Computed values

| Crystal | System | Functional | Remark | Result |
|---|---|---|---|---|
| interstitial hydrogen in amorphous InGaZnO₄ quenched at 270 K/ps | 168-atom sample no. 4 | HSE06 (relaxed in HSE06) + transition-state theory with r²SCAN prefactors | a learned potential made the glass; the activation energy is too high, to judge by measurements; the highest saddle's energy is only estimated | base-10 logarithm of the defect diffusivity in cm²/s at 100 °C in the +1 charge state -20.8; base-10 logarithm of the defect diffusivity in cm²/s at 200 °C in the +1 charge state -16.8; base-10 logarithm of the defect diffusivity in cm²/s at 300 °C in the +1 charge state -14.2; base-10 logarithm of the defect diffusivity in cm²/s at 400 °C in the +1 charge state -12.3 |
| an O vacancy in amorphous In-Ga-Zn oxide (In:Ga:Zn = 1:1:2) | 162-atom sample no. 7 | r²SCAN + transition-state theory | a learned potential made the glass; not checked against measurements; corrected for the glass's own relaxation | log10 D_eff [cm²/s] (T = 100 °C, E_F = CBM, trapping at q = 0) -20.5; log10 D_eff [cm²/s] (T = 200 °C, E_F = CBM, trapping at q = 0) -16.6; log10 D_eff [cm²/s] (T = 300 °C, E_F = CBM, trapping at q = 0) -14.1; log10 D_eff [cm²/s] (T = 400 °C, E_F = CBM, trapping at q = 0) -12.4 |